Computed values

r²SCAN predicts that an In atom (bonded to 5 O; to 4 O without the defect; 3.22 Å from the defect) at interstitial H (charge -1; as a hydroxyl; nearest metals Zn at 2.4 Å, Ga at 2.5 Å, Zn at 2.6 Å, In at 2.8 Å and In at 3.0 Å) in amorphous multicomponent oxide with In, Ga and Zn cations in a mole ratio of 5:1:6 (remark: not checked against measurements; a learned potential made the glass; it may ionize in a larger cell; metals trap two of the electrons, and in HSE06 such forms are almost never as stable as charge +1; without the cell's charged background, about 0.2 eV higher per unit of positive charge; with the core hole its sign may differ) has an initial-state chemical shift of the In 1s binding energy from its mean in the defect-free film of -0.12 eV and an initial-state In 1s core-level binding energy shift relative to the same atom in the defect-free structure of -0.10 eV.

optB88-vdW on rev-vdW-DF2 geometries predicts that an ordered monolayer of the phosphonic acid C10H6F17O3P (R-PO(OH)2 → RPO3H* + H*, R = 1H,1H,2H,2H-perfluorodecyl, H* on a surface anion) on bare Cu2O(111) (2.15 molecules per nm², 2 per cell) (remark: not checked against measurements; a non-stoichiometric surface may be more stable; a proton has passed between the heads, so the equation gives their average form; includes a rearrangement of the surface) has a reaction energy per molecule relative to the uncoated surface and gas-phase molecules (negative = favorable) of -3.40 eV.